Ba4Pt2AuZn [P-6m2, #187], (11-20) biaxial strain, ε = +2.4% by HSE06 => calculated E_g 0.00 eV
Ge3Pb4C5 [P3m1, #156] by HSE06 (remark: doubtful: it includes the strain energy of another functional's geometry) => formation enthalpy 1.06 eV per atom
MnS [P4_2/mnm, #136], at 2.5 gigapascals by r²SCAN => hole effective mass (harmonic mean over directions) 1.753 m₀, maximum local spin moment 3.984 μ_B; vs experiment: MnS (α, Fm-3m) at ambient pressure: ordered moment 5 μB (for Mn, low temperature, neutron diffraction)
COSe [R3m, #160], (10-10) biaxial strain, ε = +3% by SevenNet-l3i5+D3(BJ) (machine-learned potential) (remark: without LO-TO splitting) => maximum zone-center phonon frequency (no LO-TO splitting) 2058 1/cm
KIn3Sb2Te2 [P-4m2, #115] by PBEsol => mass per unit volume 4.703 g/cm3, ⟨d_NN⟩ 2.888 Å, cell length a 4.593 Å, unit-cell edge length c 14.77 Å, average K-site bond length (4 nearest neighbors) 3.386 Å
YPtP [P-6m2, #187] by TM => calculated E_g 0.00 eV
Ca4Mg2As2BiSb [Cm] by PBEsol => atomic volume 27.6 Å³/atom
Zr3Pt4Sb2As2 [I-42m, #121] by PBEsol => average electron effective mass 0.27 m₀